Calculated properties

When La2VAlO6 (P4/mmm, no. 123) is calculated with SevenNet-0 (machine-learned potential), the G_VRH is 62.71 GPa, the Young's modulus (Voigt–Reuss–Hill average) is 167.2 GPa, the C11 is 284.9 GPa, the C12 is 119.4 GPa, the C13 is 101.7 GPa and the C33 is 284.0 GPa.
When SbFeNi2O6 (R3) (-2% biaxial strain in the (0001) plane) is calculated with GGA-PBE, the strain component in the direction normal to (0001) is 2.118 %.